Calculated properties

RPBE//rev-vdW-DF2 run on the reaction CH3CH(CH3)OH* → CH3CH(CH2)OH* + H* on Mo(110) precovered with 2.7 CH2CHCH2 per nm², 1.12 nm² cell (remark: any barrier to entering the layer is left out) finished: apparent activation energy relative to the gas-phase reactant = 1.48 eV
optB88-vdW//rev-vdW-DF2 run on CH3OH* → CH2OH* + H* on Ru(0001) with 1.3 hfac ligands per nm² preadsorbed, 1.59 nm² cell, hfac: hexafluoroacetylacetonate (remark: the same calculation in rev-vdW-DF2 missed its lab check on clean surfaces' barriers; any barrier to entering the layer is left out) finished: apparent activation energy relative to the gas-phase reactant = -0.36 eV